{"compound": "Er3CoSi3(20-1) surface", "space_group": "C2/m, no. 12", "system": "Er-terminated, with Er2Si beneath", "method": "DFT (r2SCAN)", "Δz of surface Er (positive away from the slab center) [Å]": -0.17}
{"compound": "InGeTe3(0001) surface", "space_group": "R-3, no. 148", "system": "terminated by 3 Te, with Ge beneath", "method": "r2SCAN+rVV10", "Δz of surface Te (positive away from the slab center) [Å]": 0.00}
{"compound": "CoNbO4", "space_group": "C2/m", "system": "(001) surface, ending in 2 O over Co", "method": "r2SCAN+U", "Δz of surface O (positive away from the slab center) [Å]": -0.02}
{"compound": "Cu2SnO3(100) surface", "space_group": "Imm2, no. 44", "system": "Cu2SnO3-terminated, with Cu2SnO3 beneath", "method": "DFT (r2SCAN)", "Δz of surface Cu (positive away from the slab center) [Å]": -0.30, "Δz of surface Sn (positive away from the slab center) [Å]": 0.26}
{"compound": "Zr3Al3C5(10-10) surface", "space_group": "P63/mmc, no. 194", "system": "terminated by 2 C (out of Zr2Al2C3), with Zr2Al2C (out of Zr2Al2C3) and Zr2Al2C4 beneath", "method": "DFT (r2SCAN)", "Δz of surface C (positive away from the slab center) [Å]": -0.41}
{"compound": "CoTiWO6(0001) surface", "space_group": "P-31c, no. 163", "system": "terminated by a half-occupied layer of Co, with 3 O beneath", "method": "r2SCAN+U", "Δz of surface Co (positive away from the slab center) [Å]": -0.70}
{"compound": "Ca2SiO3(OH)2", "space_group": "Pbca", "system": "(100) surface, ending in H over O, O (out of SiO), Si (out of SiO), Ca, O, OH and O", "method": "DFT (r2SCAN)", "Δz of surface H (positive away from the slab center) [Å]": -0.16}
{"compound": "tetragonal double perovskite Sr2CdWO6(001) surface", "system": "terminated by a half-occupied layer of Sr, with O beneath", "method": "DFT (r2SCAN)", "Δz of surface Sr (positive away from the slab center) [Å]": -0.59}
{"compound": "thortveitite-type In2Ge2O7(010) surface", "space_group": "C2/m, no. 12", "system": "In-terminated, with 2 O beneath", "method": "DFT (r2SCAN)", "Δz of surface In (positive away from the slab center) [Å]": -0.28}
{"compound": "FeRh2Se4(20-1) surface", "space_group": "C2/m, no. 12", "system": "Se-terminated, with Rh, Se and Fe beneath", "method": "DFT (r2SCAN)", "Δz of surface Se (positive away from the slab center) [Å]": -0.04}
{"compound": "Ca3(PO4)2(0001) surface", "space_group": "R-3m, no. 166", "system": "Ca-terminated, with 3 O beneath", "method": "DFT (r2SCAN)", "Δz of surface Ca (positive away from the slab center) [Å]": -0.18}
{"compound": "beta-NaAlO2(010) surface", "system": "O-terminated, with NaAl beneath", "method": "DFT (r2SCAN)", "Δz of surface O (positive away from the slab center) [Å]": -0.10}
{"compound": "Sc3RuRh2Ge3", "space_group": "Amm2", "system": "(010) surface, ending in Sc over Ge", "method": "DFT (r2SCAN)", "Δz of surface Sc (positive away from the slab center) [Å]": -0.16}
{"compound": "LiYSiO4", "space_group": "P21/c", "system": "(12-1) surface, ending in Li over O, O, 2 O, 2 O, O, O and LiY2Si2", "method": "DFT (r2SCAN)", "Δz of surface Li (positive away from the slab center) [Å]": -0.28}
{"compound": "Sc3IrAg2(100) surface", "space_group": "Cmmm, no. 65", "system": "Sc3IrAg2-terminated, with Sc3IrAg2 beneath", "method": "DFT (r2SCAN)", "Δz of surface Ir (positive away from the slab center) [Å]": -0.31}
{"compound": "UAsP(100) surface", "space_group": "P4/nmm, no. 129", "system": "UAsP-terminated, with UAsP beneath", "method": "DFT (r2SCAN)", "Δz of surface As (positive away from the slab center) [Å]": -0.02, "Δz of surface P (positive away from the slab center) [Å]": -0.03, "Δz of surface U (positive away from the slab center) [Å]": -0.24}